Computed values

compound, space group, system, method, remark, result
SnHfO₄, #65, "(100) face, d_slab = 6.8 Å", optB88-vdW, -, electron affinity 6.41 eV
Cu₂Cd, #141, -, MACE-MPA-0 (machine-learned potential), -, mean atomic volume 15.0 Å3/atom
magnesium phosphide (Mg₃P₂), #164, "(112̄0) face, d_slab = 8.3 Å", LAK, doubtful: it includes the strain energy of another functional's geometry, surface energy γ 0.90 J/m2
orthorhombic copper diselenide, -, "(010) face, d_slab = 12.5 Å", r2SCAN meta-GGA, -, electronic density of states near the Fermi level (within about 0.2 eV) 0.512 states/eV per atom
beta1-ZnNi, -, "(110) face, d_slab = 11.3 Å", DFT (PBE), doubtful: it includes the strain energy of another functional's geometry, surface energy γ 1.56 J/m2
titanium orthosilicate (TiSiO₄), #65, "(010) face, d_slab = 12.7 Å", DFT (PBE), -, surface energy γ 0.84 J/m2
Sn₂AuCu₂Ag, #107, "(100) face, d_slab = 8.2 Å", DFT (PBEsol), -, E_vac − E_F 4.45 eV
Hf₃CN₂, #139, "(001) face, d_slab = 13.8 Å", DFT (PBE), -, surface energy γ 1.24 J/m2